## Sr2ZrTiO6 (P4/mmm), on the lattice of Ba2ZrTiO6
HSE06 results
theoretical lowest direct band-gap energy E$_{dir}$: 3.497 eV

## SrLaScO4 (I4mm)
HSE06 results
theoretical lowest direct band-gap energy E$_{dir}$: 4.919 eV

## S$_3$SeW$_2$, 2D sheet
LDA results
theoretical lowest direct band-gap energy E$_{dir}$: 1.716 eV

## BaClSb (Cc, no. 9), under uniaxial strain of +0.5% in the [010] direction
WC results
remark: doubtful: the gap is so narrow that the bands may be crossed or inverted
theoretical lowest direct band-gap energy E$_{dir}$: 0.246 eV

## In$_2$SSe (P$\bar{6}$m2, no. 187)
GW (G0W0@PBE) results
theoretical lowest direct band-gap energy E$_{dir}$: 1.035 eV

## rock-salt BaS (Fm-3m), -1% uniaxial strain along [110]
B3LYP results
theoretical lowest direct band-gap energy E$_{dir}$: 3.719 eV
experiment: unstrained BaS (NaCl type, Fm-3m): smallest direct gap 3.94 eV (single crystal, 2 K, direct gap at X point)

## AlB$_5$N$_6$ (R3, no. 146)
HSE06 results
theoretical lowest direct band-gap energy E$_{dir}$: 7.037 eV

## O$_3$PbZr (Amm2, no. 38), ε$_{biax}$ = -1.6% in the (010) plane
HSE06@PBE results
theoretical lowest direct band-gap energy E$_{dir}$: 3.997 eV

## olivine-type Al$_2$BeO$_4$, [001], [100] shear strain component = +3.38%
MS2 results
theoretical lowest direct band-gap energy E$_{dir}$: 6.572 eV
experiment: unstrained Al2BeO4 (Pnma): band gap 9.0 eV (approximate value)

## As$_2$O$_7$Zn$_2$ (C2/m, no. 12)
PBEsol results
theoretical lowest direct band-gap energy E$_{dir}$: 2.113 eV

## CuPt-ordered AlAs$_2$Ga
r2SCAN results
theoretical lowest direct band-gap energy E$_{dir}$: 1.005 eV

## monoclinic Ge$_2$In$_2$O$_7$, at p = 5 GPa
PBEsol results
theoretical lowest direct band-gap energy E$_{dir}$: 1.964 eV
experiment: Ge2In2O7 (C2/m) at ambient pressure: band gap 4.43 eV

## HfO$_6$Pb$_2$Sn (Pmm2, no. 25)
HSE06 results
theoretical lowest direct band-gap energy E$_{dir}$: 3.782 eV

## Li$_2$NbO$_6$Ta (R3, no. 146)
GW (G0W0@PBE) results
theoretical lowest direct band-gap energy E$_{dir}$: 5.062 eV

## ScSe$_2$Tl (R$\bar{3}$m, no. 166)
GLLB-SC results
theoretical lowest direct band-gap energy E$_{dir}$: 2.239 eV

## O$_3$TiZn (Pna2$_1$, no. 33)
PBEsol results
theoretical lowest direct band-gap energy E$_{dir}$: 2.789 eV
experiment: O3TiZn (R-3): band gap 3.1 eV